Formula & Case & Functional & Remark & Result \\
\hline
sapphire (aluminum oxide) & C_Al–La_Al complex, charge +1, atom: O with 1 C at 1.29 Å, 1 Al at 2.02 Å and 1 La at 2.58 Å, 1.3 Å from the defect & r2SCAN ΔSCF & such values missed their lab check & ΔE_B(O 1s) relative to the perfect crystal 2.83 eV; initial-state component of the oxygen 1s XPS chemical shift, referenced to the defect-free host 2.91 eV; core-hole screening component of the oxygen 1s XPS chemical shift vs. the defect-free crystal -0.08 eV \\
uncovered (110) face of molybdenum & Si atom (in C8H21N2Si; bonded to H and 2 N, and to 4 Mo of the surface) of reacted SiH2(NHtBu)2 (split into C8H21N2Si (on Mo) and H (on Mo)), coverage 0.65 per nm² & PBEsol ΔSCF on r2SCAN+rVV10 geometries & not checked against measurements; other products may be lower & core-level Si 2p3/2 binding-energy shift (relative to Si bonded to 2 H and 2 N in gaseous SiH2(NHtBu)2, after adding the adsorbate-free surface's work function) -1.23 eV \\